{"formula": "KLa₂CuS₆", "sg": "C2/c, monoclinic", "xc": "r2SCAN", "magnetic moment [μB/atom]": 0.00}